Computed values

A neutral S vacancy in CoNi2S4 (space group I41/amd) (28-atom cell, from the pure elements) was studied in DFT-PBEsol, where its E_f equals 2.2 eV.